First-principles data

H at an interstitial site (H_i) in Te2O5 (P2_1) was studied in the study of a defect in DD-RSH-CAM (with r2SCAN+rVV10's lattice and size correction), where its EA − E_VBM of the defect (DD-RSH-CAM) equals 3.10 eV, its DD-RSH-CAM depth of the defect's deepest level from the nearer band edge equals 1.48 eV, its interstitial H donor level below the CBM (DD-RSH-CAM) equals 1.48 eV and its H⁺ interstitial formation energy for EF at the top of the valence band (DD-RSH-CAM, chemical potential set by H2 gas) equals -2.87 eV.
Within r2SCAN+rVV10, intermetallic Sc2TiPt3 (P4/mmm) is found to have a modulus of rigidity of 41 GPa and a Young's modulus (Y) of 113 GPa.
La2Te4O11 (C2/c) was studied in the study of doping limits (r2SCAN, against HSE06's band edges), where its CBM energy minus n-type Fermi-level pinning energy equals 1.46 eV.
zinc-blende AlP (F-43m) was studied in the study of doping limits (r2SCAN, against HSE06's band edges), where its CBM energy minus n-type Fermi-level pinning energy equals -1.05 eV, its p-type pinning level E_pin − E_VBM equals -0.06 eV and its lesser of the p-type doping limit above EV and the n-type doping limit below EC equals -1.05 eV.